DFT results

Formula; Space group; System; Method; Computed bandgap [eV]
Mg3YZn3; P6_3/m, hexagonal; -; r2SCAN meta-GGA; 0.00
GaAl2AsSb2; Cm, monoclinic; (010) surface plane, 8.5 Å thick layer; HSEsol; 1.38
BaRhGe3; I4mm, tetragonal; (100) surface plane, 4.5 Å thick layer; HSE06 hybrid DFT; 0.00
ordered Cu2GeTe1.5Se1.5; P1, triclinic; -; HSE06 hybrid DFT; 0.59